DFT results

[r²SCAN+rVV10] HfTiVSe6 (space group P3m1): DOS within ~0.2 eV of EF = 0.309 states/eV per atom, spin polarization P close to the Fermi level = 57.97 %, maximum site-projected spin moment = 1.440 μ_B
[AM05] Rh4PtSi2 (space group R-3m), on the lattice of Rh4NiSi2: DOS within ~0.2 eV of EF = 0.604 states/eV per atom
[r²SCAN] Hf2Ni2Au (space group P4/mbm), -2% biaxial strain parallel to (100): DOS within ~0.2 eV of EF = 0.476 states/eV per atom, mean biaxial stress (tension positive) = -6.216 GPa
[GGA-PBEsol] VCuO2 (space group P63/mmc): DOS within ~0.2 eV of EF = 0.520 states/eV per atom, spin polarization P close to the Fermi level = 9.35 %, maximum site-projected spin moment = 0.218 μ_B